Calculated properties

| Compound | Symmetry | Case | expt. | Functional | Remark | Result |
|---|---|---|---|---|---|---|
| Au5CuSn6 | R-3 | - | - | DFT-PBEsol | - | volume 21.9 Å³ per atom |
| monoclinic hafnium oxide | P21/c | Cu-on-Hf substitution, 12.5% Cu doping | undoped HfO2 (monoclinic, P21/c): band gap = 6.0 eV (approximate) | DFT-PBEsol | - | calculated widest gap near the Fermi level 3.610 eV; calculated gap between filled and empty levels 0.161 eV |
| ordered Hf0.5Zr0.5Zn | Cmm2 | - | - | SevenNet-0 (machine-learned potential) | - | volume 18.8 Å³ per atom |
| Mg2PdZn (110) | Fm-3m | t_film = 6.9 Å | - | MACE-MPA-0 (machine-learned potential) | - | surface energy 0.86 J/m² |
| CsF6HfRb | P3m1 | - | - | PET-MAD-S 1.6 (machine-learned potential) | - | bulk modulus 28 GPa |
| TaNbC2 | P-6m2 | (11-20) surface, 7.4 Å film | - | WC | doubtful: it includes the strain energy of another functional's geometry | surface energy 2.53 J/m² |
| BrGe2N | - | isolated sheet | - | SCAN | doubtful: it includes the strain energy of another functional's geometry | formation energy -0.07 eV per atom |
| BiSb3Te6 | Cm | sheet, 1 layer | - | PBE+D3(BJ) | - | electron affinity 4.20 eV |